First-principles data

With harmonic transition-state theory on rev-vdW-DF2, we obtain for the elementary step HCOOH* → CHOH* + O* on CH2CHCH2-covered Mo(110) with 2.7 preadsorbed CH2CHCH2 per nm² (slab cell with a surface area of 1.12 nm²) (remark: this method missed its lab check on clean surfaces' barriers) a log10 of the forward rate constant in s⁻¹ (200 °C) of 8.8, a log10 of the forward rate constant in s⁻¹ (300 °C) of 9.6 and a log10 of the forward rate constant in s⁻¹ (400 °C) of 10.1. Calculations on a B_In center in InAl3P4 in P-43m, no. 215 (atomically ordered alloy) with r2SCAN with HSE06 band edges yield an only stable charge of 0.00 e. Calculations on the 8-formula-unit CaTiO3 perovskite supercell with 1 Zn substituted for Ca (stress-relaxed, space-group Pm, pseudocubic cell edges a ≤ b ≤ c) with r2SCAN+rVV10 (remark: not checked against measurements; the perovskite cell's tilts and polarity may come from its cation order; the cell is polar, so this may be a frozen ferroelectric's response; includes local shifts around the defects) yield an ionic polarization from formal charges of 25.5 μC/cm². With r²SCAN, we obtain for interstitial F hopping along the Σ5 (310)[001] symmetric tilt grain boundary in RhAl with the CsCl structure (remark: not checked against measurements) a migration barrier (along [001]) of 0.91 eV, a migration barrier (along [1-30]) of 2.98 eV, a migration barrier in the easiest direction minus the bulk's of 0.25 eV and a migration barrier in the easiest direction minus the bulk's, plus the segregation energy of -2.83 eV. Calculations on the complex formed by vanadium at the Si position and an interstitial H atom in 4H-silicon carbide (Si_k site, net magnetic moment 1 μB when the charge is +1 and 2 μB when it is 0) with HSE06 yield a mass-weighted displacement ΔQ between the charge states (+1/0) of 2.21 amu^½ Å and a largest displacement of an atom between the charge states (+1/0) of 0.33 Å. Calculations on N on O's site next to Ta on Hf's site in HfO2 in Pca21 (charge +2, at a 3-fold site of O, C1 symmetry, local vibrational mode: the only one) with r²SCAN (remark: may lie within the host's longitudinal optical band) yield a share of the mode's kinetic energy (on the defect's N) of 0.42 and a share of the mode's kinetic energy (on an O 1.55 Å from the defect's N) of 0.34. With ωB97X-D3(BJ), we obtain for gaseous InCl2(hfac)⁺ (doublet, cation of: dichloro(hexafluoroacetylacetonato)indium) a Hirshfeld charge on the In atom of 0.74 e, a Hirshfeld charge on each Cl atom of -0.13 e, a Hirshfeld charge on the hexafluoroacetylacetonato ligand of 0.53 e, a Hirshfeld spin population on the In atom of 0.01, a Hirshfeld spin population on each Cl atom of 0.00 and a Hirshfeld spin population on the hexafluoroacetylacetonato ligand of 0.99. With r²SCAN, we obtain for an ordered alloy with Ge substituting for 1 of 8 Ga atoms in gallium nitride (GaN) in P6_3mc, no. 186 (WZ structure, P3m1 Ga7GeN8 cell, charge state q = 0, tension ∥ [0001], other σ_ij = 0) (remark: run without spin, though a magnetic state lies lower at the highest stress) a transverse strain (perpendicular to the load and to [2-1-10], at 11.9% tensile strain) of -1.9 %, a transverse strain (perpendicular to the load and to [2-1-10], at 12.5% tensile strain) of -2.0 %, a transverse strain (perpendicular to the load and to [2-1-10], at 13.1% tensile strain) of -2.0 %, a transverse strain (perpendicular to the load and to [2-1-10], at 13.8% tensile strain) of -2.0 %, a transverse strain (perpendicular to the load and to [2-1-10], at 14.4% tensile strain) of -2.0 % and a transverse strain (perpendicular to the load and to [2-1-10], at 15% tensile strain) of -2.0 %. Calculations on the etch step (*O)Si(OH)3 + H2O(g) + H2O(g) → *OH + H2O(g) + Si(OH)4(g) (H2O breaking the last Si-O back bond, with a second H2O as the proton's relay; once the site has reacted with 2 H2O) on (10-10) face of α-quartz SiO2 carrying 7.6 vicinal silanol groups per nm² (A_cell = 1.31 nm²) with RPBE//r2SCAN+rVV10 (remark: r2SCAN+rVV10 missed its lab check on barriers; a better way to the gas may need less; a higher saddle may lie on the way; other bonds change too) yield an overall barrier (largest rise from any state to a later one, desorption included) of 1.57 eV. With ωB97M-V/SMD//B3LYP-D4, we obtain for the first intermediate in the aqueous cleavage of the Ge-O bond of Ge(OH)3-OH by water (3 further explicit waters, in pure water, associative path; at this point: adduct) a Ge-O Wiberg bond order (bond to the leaving group) of 0.73, an intrinsic atomic orbital charge on the central Ge of 1.74 e and an intrinsic atomic orbital charge on the leaving O of -0.89 e. Calculations on an O atom (bonded to 4 Zn; 3.73 Å from the defect) at an O vacancy holding one H (charge +1; as H on metal; the missing O was bonded to 2 Ga and 1 Zn; nearest metals Ga at 1.9 Å, Ga at 2.0 Å, Zn at 2.6 Å, Zn at 3.0 Å and Zn at 3.4 Å) in amorphous Ga-Zn oxide (Ga:Zn = 1:5) with r²SCAN (remark: not checked against measurements; a learned potential made the glass; without the cell's charged background, about 0.2 eV higher per unit of positive charge; with the core hole its sign may differ) yield an initial-state O 1s binding-energy shift (relative to its element's mean in the defect-free film) of -0.17 eV and an initial-state O 1s binding-energy shift (relative to the same atom without the defect) of 0.02 eV. With HSE06, we obtain for C substituting for Si near the interface of SiO2 on Si3N4 (mixed N/O coordination (1 N, 3 O), 1.8 Å inside a-SiO2 from interface 2) (remark: one site in one model; one charge is only metastable; includes a wider rearrangement of the stack; its depth differs with its charge; this method missed its lab check; includes rebonding) a vertical level above valence band of amorphous Si3N4 (charge -1 to 0) of 1.33 eV, a relaxation energy after the vertical transition (charge -1 to 0) of 4.25 eV and a mass-weighted displacement ΔQ between the charge states (0/-1) of 19.6 amu^½ Å. Calculations on the reaction Si-O + CH3OH → Si-OCH3 + H-O of one molecule with one Si-O bond in HfSiO4 (amorphous) (for one 1.62 Å Si–O bond chosen for a low-energy transition state, attacked Si bonded to 4 O, leaving O bonded to 1 Si and 2 Hf at 93° and 171° to that bond) with transition-state theory on r2SCAN+rVV10 (remark: not checked against measurements; a learned potential made the glass; other bonds change too; the search is unsure in glasses with a metal; the highest of 2 saddles; includes the molecule's move from another atom, where it may react more easily; the attacked bond doesn't fully break; a higher saddle may lie on the way; no tunnelling or back reaction) yield a log10 of the rate constant in s⁻¹ (once the molecule is beside the bond, 400 °C) of 3.6 and a log10 of the rate constant in s⁻¹ (once the molecule is beside the bond, 900 °C) of 7.6. With HSE06, we obtain for a Ge_Mo center in 2H-molybdenum ditelluride (remark: not converged with the cell's size) an emission width at 300 K (hole capture at charge -1) of 0.17 eV. Calculations on an O vacancy in the interfacial region between Al2O3 and the In-terminated InP(001) substrate (0.1 Å into the amorphous Al2O3 from interface 1, the upper cation-terminated (001) face of InP against Al2O3, total charge 0, reaction: the O vacancy + H2 → 2 H on its cations) with r²SCAN (remark: one path at one site in one model; not checked against measurements) yield an energy of the initial state relative to the neutral site alone and H2 in the gas of 0.74 eV and an energy of the transition state relative to the neutral site alone and H2 in the gas of 1.64 eV. Calculations on the C_O-Cl_O associate in baddeleyite (zirconium dioxide) (charge -2, spin 1/2, on the O site with 4 Zr at a mean 2.21 Å and the O site with 3 Zr at a mean 2.09 Å, about C1 symmetry, nucleus: Zr with 7 O at 2.02 to 2.31 Å, 3.27 Å from the atom with the most spin) with DD-PBE0 on HSE06 geometries (remark: not checked against measurements) yield a quadrupole coupling eQVzz/h of ⁹¹Zr of -19.9 MHz. With HSE06-D3//r2SCAN+rVV10, we obtain for SiH2I2 on Si(111) whose top Si atoms each carry one Cl (coverage 0.87 × 10¹⁴ cm⁻², molecular state) (remark: not checked against measurements) an adsorption energy (negative if bound) of -0.46 eV. With TASK, we obtain for an In vacancy near the heterointerface of In0.5Ga0.5As grown pseudomorphically on InP(001) (InP side of interface 1, depth 6.7 Å, 4 P first neighbours) (remark: one site in one model; a metastable level in HSE06; the defect moves or rebonds away from this site; the same calculation in HSE06 missed its lab check) a transition level above valence band of In0.5Ga0.5As (+1/0) of 0.69 eV. With PBEsol on r2SCAN geometries, we obtain for interstitial Bi in amorphous Ta75Si25 (largest interstitial voids as initial sites, relaxed, arithmetic mean over sites) (remark: not checked against measurements; a learned potential made the glass) a solution energy (against bulk Bi) of 2.65 eV. Calculations on IrCl(CO)3 adsorbed on Ir(111) precovered with 6.8 Cl per nm² (1.03 nm² cell) with rev-vdW-DF2 yield a net Bader charge on the adsorbate of -0.03 e, a work function change on adsorption of 0.19 eV and a highest harmonic wavenumber of the adsorbate of 2055 cm-1. With r²SCAN, we obtain for monoclinic P21/c Hf0.5Zr0.5O2 co-doped with Ba (6.25%) and W (6.25%) on the cation sublattice (stress-free, Hf14Zr14Ba2W2O64 SQS supercell, one configuration) a mean static permittivity (at fixed strain) of 23.8, a lowest principal static permittivity (at fixed strain) of 18.8, a middle principal static permittivity (at fixed strain) of 23.6 and a highest principal static permittivity (at fixed strain) of 29.2. With harmonic transition-state theory on RPBE//rev-vdW-DF2, we obtain for the reaction Rh(acac)(cod)* → Rh(cod)* + acac* on Rh(111) precovered with 2.5 CH3 per nm² (1.57 nm² cell, acac: acetylacetonate, cod: 1,5-cyclooctadiene) (remark: the layer rearranges into a higher form than its reference, and a lower one may exist; the search may have missed a lower arrangement of the layer; any barrier to entering the layer is left out; DFT didn't follow the whole path; may be too fast, as any rise to the separated fragments isn't counted) a log10 of the reaction probability per collision from the gas (300 °C, if the layer doesn't block it) of -13.3. With DD-PBE0 on HSE06 geometries, we obtain for the Zn_Ga-v_O associate in monoclinic gallium(III) oxide (charge 0, spin 1/2, on the O site with 3 Ga at a mean 1.91 Å and the Ga site with 6 O at a mean 2.00 Å, about C1 symmetry, nucleus: Zn with 5 O at 1.96 to 2.16 Å, part of the defect, 3.38 Å from the atom with the most spin) (remark: this charge is never the stable one) a quadrupole coupling eQVzz/h of ⁶⁷Zn of 28.4 MHz and a net spin on the atom (in its Voronoi cell) of 0.065 electrons. With r2SCAN+rVV10, we obtain for a surface Al atom (bonded to 3 N, and to C of the adsorbate; 1.9 Å below the adsorbate-free surface's top heavy atom) beside intact adsorbed SiMe3(NMe2) on (0001) surface of AlN with three fluorine atoms for every four outermost aluminum atoms (adsorption density 1.00 nm⁻²) (remark: the slab has an unscreened polarization field; a bond of the surface opens) a shortest bond length Al-N of 1.85 Å, a longest bond length Al-N of 1.87 Å and a bond length Al-C (to the adsorbate) of 2.29 Å.